amorphous Sn59Al22W19 oxide was studied in r²SCAN with HSE06's shift (remark: a learned potential made the glass), where its computed Tauc band gap equals 3.60 eV and its real part of the refractive index at 633 nm equals 1.977. Within r²SCAN with HSE06's shift, non-crystalline As19S5Se76 (remark: a learned potential made the glass; this method failed a lab check: Tauc gap, between like materials) is found to have a computed Tauc band gap of 1.49 eV. Within r²SCAN with HSE06's shift, amorphous Ge38Si25Se37 (remark: a learned potential made the glass; this method failed a lab check: Tauc gap, between like materials) is found to have a computed Tauc band gap of 1.01 eV. non-crystalline Al0.51Lu0.41Zr0.08OxNy (N/(N+O) = 0.5) was studied in r²SCAN with HSE06's shift (remark: a learned potential made the glass), where its computed Tauc band gap equals 3.66 eV and its real part of the refractive index at 633 nm equals 2.125. Within r²SCAN with HSE06's shift, non-crystalline Hf0.7Y0.22Sr0.08O1.81 (remark: a learned potential made the glass) is found to have a computed Tauc band gap of 5.50 eV and a real part of the refractive index at 633 nm of 2.044. non-crystalline Si0.66Al0.26Ba0.08OxNy (N/(N+O) = 0.34) was studied in r²SCAN with HSE06's shift (remark: a learned potential made the glass), where its computed Tauc band gap equals 5.16 eV and its real part of the refractive index at 633 nm equals 1.717. non-crystalline As15Ge47S9Te29 was studied in r²SCAN with HSE06's shift (remark: a learned potential made the glass; this method failed a lab check: Tauc gap, between like materials), where its computed Tauc band gap equals 0.427 eV. Within r²SCAN with HSE06's shift, non-crystalline Ta0.8Hf0.13Si0.07O2.4 (remark: a learned potential made the glass) is found to have a computed Tauc band gap of 4.74 eV and a real part of the refractive index at 633 nm of 2.068.